{"compound": "gaseous Ni(PF3)4", "system": "10 Pa in N2 diluent (100 Pa)", "method": "unimolecular rate theory on ωB97M-V//PBE0-D3(BJ)", "remark": "this method missed its lab check on main-group rates", "log10 of an upper bound on the total one-step unimolecular decomposition rate in s⁻¹ (100 °C)": 0.3, "log10 of an upper bound on the total one-step unimolecular decomposition rate in s⁻¹ (200 °C)": 4.4, "temperature at which an upper bound on the total one-step unimolecular decomposition rate reaches 0.01 s⁻¹ [°C]": 60}